{"formula": "SrCa5W2O12", "sg": "R3", "xc": "DFT-HSE06", "ΔH_f [eV/atom]": -2.82}
{"formula": "La5CeTaN8", "sg": "Immm", "xc": "DFT-r2SCAN", "ΔH_f [eV/atom]": -1.45}
{"formula": "Gd2YO3ClF2 (001)", "sg": "P4/nmm", "xc": "r²SCAN+rVV10", "ionization potential [eV]": 7.53}
{"formula": "Au2AlO2", "sg": "P-3m1", "xc": "DFT-r2SCAN", "crystallographic density D_x [g cm⁻³]": 12.42, "atomisation energy per atom [eV/atom]": 4.71, "DOS(E_F) [per eV per atom]": 0.098}